Calculated properties

Q: What does r2SCAN+rVV10 on rev-vdW-DF2 geometries give for an ordered monolayer of the amine C10H6F17N (R-NH2 → RNH2*, R = 1H,1H,2H,2H-perfluorodecyl) on unmodified nickel (111) (2.4 molecules/nm², 1 per cell) (remark: this kind of calculation missed its lab check; such changes were mostly too negative)?
A: The WF shift vs. uncoated substrate is -1.09 eV.

Task: estimate the GGA-PBEsol result for the band of the Hf-O stretch of OH bonded to Hf (mixed with the Ti-O stretch of O bonded to C, Hf and Ti; Hf-O stretch of O bonded to Hf and Ti; 2 modes per cell) at the reacting site after the step Hf-O-H* + Ti(OMe)4 → Hf-O-Ti(OMe)3* + MeOH (earlier: HfCl4 binds at O-H and loses Cl as HCl, then H2O replaces the grafted group's Cl with OH, releasing HCl (three times)) on (101)-oriented alpha-cristobalite SiO2 with 4.9 Q3 Si-OH surface sites per nm² (cell area 1.6 nm²) (remark: the product may have lower forms).
Answer: mean bond distance of the stretching bonds 2.058 Å

Q: What does transition-state theory on RPBE//r2SCAN+rVV10 give for the reaction Si2Cl6(g) + H* → SiCl3* + SiHCl3(g) (exchange with a surface group; the two bonds swap partners) at a surface Ge atom on H-covered Ge(110) (1.36 nm² surface cell) (remark: not checked against measurements)?
A: The log10(rate/s⁻¹) per free site from the gas at 1 Torr, 300 °C is -29.2, the log10(rate/s⁻¹) per free site from the gas at 1 Torr, 400 °C is -24.8 and the log10(rate/s⁻¹) per free site from the gas at 1 Torr, 500 °C is -21.5.

Q: What does HSE06 give for the indium vacancy near the interface between Al2O3 and As-terminated In0.5Ga0.5As(001) (d = 8.4 Å from interface 2 into In0.5Ga0.5As, bottom As-terminated (001) face of In0.5Ga0.5As facing Al2O3, 4-fold As coordination) (remark: one site in one model; shallow levels aren't counted; the defect moves or rebonds away from this site)?
A: The thermodynamically stable charge state for EF at the In0.5Ga0.5As valence band maximum is 3 e and the q (EF at In0.5Ga0.5As CBM) is -2 e.

Q: What does optB88-vdW//rev-vdW-DF2 give for the reaction NiCl2* → NiCl* + Cl* on Al-terminated Ni2Al3(10-11) (remark: this method puts whole depositions too far uphill)?
A: The energy change of the surface reaction, each species adsorbed on its own is -0.26 eV.

Q: What does GGA-PBEsol give for the band of the N-C stretch of CH3 bonded to N (mixed with the N-C stretch of CH2 bonded to N and Ru; one mode per cell) at the reacting site after the step NMe2* → MeN=CH2* + H* (earlier: NMe2 is adsorbed alone) on bare Ru(0001) (1.0 nm² cell) (remark: the product may have lower forms)?
A: The mean bond distance of the stretching bonds is 1.457 Å.

Q: What does HSE06 on r2SCAN geometries give for a Ga atom (bonded to 4 O; 3.70 Å from the defect) at an O vacancy holding one H (charge -1; as H on metal; the missing O was bonded to 3 Ga; nearest metals Ga at 1.5 Å, Ga at 1.7 Å, Ga at 2.1 Å, Zn at 3.6 Å and Ga at 3.6 Å) in amorphous Ga-Zn oxide (Ga:Zn = 2:1) (remark: such values missed their lab check; a learned potential made the glass; metals trap two of the electrons)?
A: The ⁷¹Ga QCC (C_Q) is -23.4 MHz.

Q: What does r2SCAN ΔSCF give for an In atom (with a share of the trapped electrons; neighbours O at 2.10, 2.15 and 2.34 Å; nearest metal In at 2.91 Å; 3.73 Å from the defect) at interstitial H (charge -1; as a hydroxyl; nearest metals Zn at 2.4 Å, In at 2.5 Å, Zn at 2.6 Å, In at 2.7 Å and Zn at 2.7 Å) in a-In-Zn-O (cation ratio In:Zn = 1:2) (remark: not checked against measurements; a learned potential made the glass; it may ionize in a larger cell; metals trap two of the electrons, and in HSE06 such forms are almost never as stable as charge +1; without the cell's charged background, about 0.2 eV higher per unit of positive charge)?
A: The In 3d core-level binding energy shift relative to the In average in the defect-free film is -0.26 eV.

Q: What does r2SCAN+rVV10 give for initially bare amorphous Al2O3, after replacing 5.4 O per nm² by 2 Br each (1.11 nm² cell) (remark: a rebuilt layer, which a real surface needn't reach; one patch of a glass that a learned potential made; the slab may be too thin)?
A: The energy of the highest occupied electronic state in the slab's upper half, with the vacuum level at zero is -7.63 eV and the LUMO level of the upper half of the slab relative to vacuum is -3.24 eV.

Task: estimate the rev-vdW-DF2 result for Br on one N site 0.8 Å below the N-terminated ε-TaN(10-11) surface (Br displaced from the lattice site after relaxation) (remark: metastable, as the impurity lies lower away from the site).
Answer: Br height above the topmost atoms of the clean surface 1.42 Å, off-site displacement of Br 2.33 Å, shortest Br–Ta distance 2.59 Å, atoms-in-molecules (AIM) charge of bromine -0.57 e and maximum relaxation distance of any host atom 0.15 Å

Task: estimate the vdW-DF2 result for Ru(EtCp)2 adsorbed on bare TiN(111), ending in Ti (coverage 0.68 per nm², reacted: split into RuC14H16 (on Ti) and 2 × H (on Ti), 3 Ru-C and 3 C-H bonds opened and 1 Ru-H bond formed) (remark: the same calculation in r2SCAN+rVV10 missed its lab check; other products may be lower).
Answer: reactive adsorption energy from the gas (negative if exothermic) -5.70 eV

Q: What does r2SCAN+rVV10 give for the etch step (*N)2(*NH)Si(NH2) + HF(g) → (*N)(*NH)SiF(NH2) + *NH (HF breaking the Si-N back bond (to *N), with a neighbouring group of the surface as the proton's relay) on amorphous Si3N4 with 4.3 NH2 and 4.3 NH per nm² (at the Si that starts bonded to N at 1.71, N at 1.71, N at 1.81 and N at 1.85 Å, whose 1.85 Å bond breaks, 1.16 nm² cell) (remark: its edge-sharing tetrahedra may be unusually reactive; one patch of a glass that a learned potential made; one site of one small amorphous model; the surface is metastable, as it has a lower form)?
A: The final-state length of the newly formed Si–F bond is 1.62 Å, the length of the shorter of the two N-H bonds formed, in the product is 1.01 Å and the length of the longer of the two newly formed N-H bonds in the product is 1.01 Å.

Task: estimate the HSE06 result for an oxygen vacancy close to the interface between SiO2 and the polar faces of 4H-SiC (model 3) (3.2 Å into the amorphous SiO2 from interface 1, the Si face (0001) of 4H-SiC against SiO2, site bonded to 2 Si) (remark: one site in one model; this method missed its lab check).
Answer: isotropic Si-29 hyperfine coupling constant of the atom with the largest spin density, charge state -1 -981.9 MHz

Task: estimate the LAK ΔSCF on r2SCAN geometries result for an O atom (neighbours Ga at 1.79 Å (which has 4 O), Ga at 1.96 Å (5 O), Zn at 1.97 Å (4 O)) in amorphous Ga-Zn oxide (Ga:Zn = 5:1) (defect-free, quenched sample 8) (remark: not checked against measurements; a learned potential made the glass).
Answer: O 1s core-level binding energy shift relative to the O average in the defect-free film -0.48 eV

Task: estimate the PBEsol at r2SCAN's lattice result for C on Si's site next to C on Si's site in 3C-SiC in F-43m (3C polytype, charge +1, Cs symmetry, local vibrational mode: the 2nd highest of 5) (remark: may lie within the host's longitudinal optical band).
Answer: harmonic vibrational frequency 984 cm^-1

Task: estimate the binary-encounter-Bethe (BEB) theory on G0W0 levels//ωB97X-D3(BJ) result for gaseous SiEtF2 (name: ethyldifluorosilicon) (remark: not checked against measurements).
Answer: total EI cross section (70 eV) 10.5 Å², total EI cross section (100 eV) 10.6 Å², total EI cross section (200 eV) 8.81 Å², total EI cross section (500 eV) 5.39 Å² and total EI cross section (1000 eV) 3.32 Å²